DFT results

[r2SCAN] HfZr2CN2 (Imm2): lattice constant a = 3.257 Å, lattice constant b = 4.599 Å, lattice constant c = 9.800 Å, density = 9.071 g/cm³, mean distance to the nearest neighbour = 2.288 Å
[r2SCAN] orthorhombic Cd3Hg2STe4 (Imm2): lattice constant a = 4.561 Å, lattice constant b = 4.563 Å, lattice constant c = 31.86 Å, density = 6.416 g/cm³, mean distance to the nearest neighbour = 2.763 Å
[r2SCAN] CaGeTe2 (C2/m): lattice constant a = 7.570 Å, lattice constant b = 4.371 Å, lattice constant c = 7.665 Å, density = 5.102 g/cm³, mean distance to the nearest neighbour = 3.072 Å, mean distance from Te to its 6 nearest neighbours = 3.107 Å
[HSE06+D3] LiI (P-3m1), +1% uniaxial strain along [1-100]: lattice constant a = 4.637 Å, lattice constant c = 7.053 Å, density = 3.412 g/cm³, mean distance to the nearest neighbour = 2.737 Å, shortest distance from I to its first shell of neighbours = 2.737 Å, longest distance from I to its first shell of neighbours = 2.817 Å; vs measured: unstrained LiI (cubic, Fm-3m): density = 4.076 g/cm³